{"formula": "NiCu₁₅", "sg": "P-6m2", "case": "neutral Cu vacancy defect (site 3 of 5), simulation box of 48 atoms", "xc": "DFT-PBEsol", "density of states within about 0.4 eV of the Fermi level [states/eV per atom]": 0.380}